Computed values

Compound & Space group & Method & Remark & Total magnetic moment per atom [μ_B/atom] \\
\hline
MgSc2S4 thiospinel & - & r²SCAN+rVV10 & - & 0.00 \\
ScOs4Al8 & I4/mmm, No. 139 & r2SCAN & the magnetic order is undecided & 0.04 \\
LaIrInGe2 & P4/nmm, No. 129 & r2SCAN & - & 0.00 \\
IrSi2 & Fm-3m, No. 225 & r2SCAN & - & 0.00 \\
NiGe2Te2Se2 & R-3m, No. 166 & r2SCAN & - & 0.04 \\
Cs2Ru3Rh3P5 & I-4m2 & r²SCAN+rVV10 & - & 0.00 \\
Li2CN2 & I4/mmm, No. 139 & r²SCAN+rVV10 & - & 0.00 \\
La2NS & R-3m, No. 166 & r2SCAN & - & 0.00 \\
cubic SrZrO3 & - & r²SCAN+rVV10 & - & 0.00 \\
Cs3NaW2O8 & P-3m1, No. 164 & r2SCAN & - & 0.00 \\
KSnCl3 & Cmc21, No. 36 & r²SCAN+rVV10 & - & 0.00 \\
ZnIr2Se4 & Fd-3m, No. 227 & r2SCAN & - & 0.00 \\
NdNi4In & F-43m & r2SCAN & 4f moments left out & 0.00 \\
PbBr2 & P-3m1, No. 164 & r²SCAN+rVV10 & - & 0.00 \\
KLiBi2O6 & R3 & HSE06+D3 & - & 0.00 \\
Tl3AsO4 & P63 & r2SCAN & - & 0.00 \\